First-principles data

[rev-vdW-DF2] AbA AbA WSSe bilayer, upper layer S-W-Se and lower layer Se-W-S (bottom to top), ε_biaxial = +2%, registry given bottom first, anions in caps (remark: not checked against measurements; sensitive to the choice of valence shells): total energy minus that of the AbA BcB stacking sequence = 80.42 meV per unit cell, perpendicular distance between facing atomic planes of neighbouring layers = 3.630 Å
[optB86b-vdW] a bilayer of H-WSeTe (Se-W-Te from the bottom) in AbA AbA stacking, sites lettered from the bottom, anions in capitals (remark: not checked against measurements; sensitive to the choice of valence shells): total energy minus that of the AbA BcB stacking sequence = 83.12 meV per unit cell, perpendicular distance between facing atomic planes of neighbouring layers = 3.952 Å